{"formula": "CoPt2Ni (1 1 0)", "sg": "Pmmm", "case": "6.4 Å thick", "xc": "DFT (PBEsol)", "surface energy σ [J/m²]": 2.06}
{"formula": "PtPdSi (1 1 0)", "sg": "F-43m", "case": "8.1 Å thick", "xc": "DFT (PBEsol)", "remark": "doubtful: it includes the strain energy of another functional's geometry", "surface energy σ [J/m²]": 1.56}
{"formula": "SnSe2 (0 0 1)", "sg": "Fd-3m", "case": "8.3 Å thick", "xc": "PBEsol+D3(BJ)", "remark": "doubtful: it includes the strain energy of another functional's geometry", "surface energy σ [J/m²]": 0.60}
{"formula": "cuprite Cu2O (1 1 1)", "case": "9.8 Å thick", "xc": "DFT (LDA)", "remark": "doubtful: it includes the strain energy of another functional's geometry", "surface energy σ [J/m²]": 1.37}
{"formula": "TiFeB2 (1 0 0)", "sg": "Pmn2_1", "case": "9.1 Å thick", "xc": "DFT (r2SCAN)", "remark": "not the ground state; doubtful: it includes the strain energy of another functional's geometry", "surface energy σ [J/m²]": 3.40}
{"formula": "PdMg3 (1 1 1)", "sg": "Pm-3m", "case": "7.2 Å thick", "xc": "EAM (force field)", "surface energy σ [J/m²]": 0.57}
{"formula": "Sc5AlN6 (1 0 0)", "sg": "C2/m", "case": "4.7 Å thick", "xc": "DFT (PBE)", "surface energy σ [J/m²]": 2.90}
{"formula": "Cu3Sn (0001)", "sg": "P6_3/mmc", "case": "6.4 Å thick", "xc": "SevenNet-l3i5 (machine-learned potential)", "surface energy σ [J/m²]": 0.88}
{"formula": "Li2Mg4CoAu (11-20)", "sg": "R-3m", "case": "11.3 Å thick", "xc": "DFT (PBEsol)", "surface energy σ [J/m²]": 1.01}
{"formula": "rock-salt ScC (0 0 1)", "sg": "Fm-3m", "case": "13.9 Å thick", "xc": "DFT (r2SCAN)", "surface energy σ [J/m²]": 1.45}
{"formula": "ilmenite CdSnO3 (11-20)", "sg": "R-3", "case": "8.2 Å thick", "xc": "DFT (PBE)", "remark": "doubtful: it includes the strain energy of another functional's geometry", "surface energy σ [J/m²]": 0.98}
{"formula": "Na3PS4", "sg": "I-43m", "case": "(001) surface, 6.9 Å film", "xc": "DFT (PBEsol)", "surface energy σ [J/m²]": 0.30}